Simulation summary

Crystal & Space group & System & Theory & Remark & Result \\
\hline
Mn$_{2}$NiPd$_{3}$ & #12 & -0.8% uniaxial strain along [010] & r2SCAN & - & first-shell Mn bond distance (max.) 2.986 Å \\
Au$_{5}$Mn & #59 & +1.2% biaxial strain in the (100) plane & PBEsol & - & first-shell Mn bond distance (max.) 2.981 Å; strain along the (100) plane normal -1.869 % \\
Co$_{2}$FeMnNi$_{4}$ & #25 & - & r2SCAN & - & first-shell Mn bond distance (max.) 2.556 Å \\
Fe2Mn & C2/m & -1.5% uniaxial strain along [010] & PBEsol & - & first-shell Mn bond distance (max.) 2.462 Å; mean lateral strain ε$_{lat}$ 0.541 % \\
Mn$_{5}$Ni & #38 & - & r2SCAN & - & first-shell Mn bond distance (max.) 2.503 Å \\
Ba2MnSe4 & Fmmm & -1% uniaxial strain along [100] & r2SCAN & not the ground state & first-shell Mn bond distance (max.) 2.581 Å; mean lateral strain ε$_{lat}$ 0.253 % \\
CrMn$_{6}$Ti$_{5}$ & #71 & - & r2SCAN & - & first-shell Mn bond distance (max.) 3.063 Å \\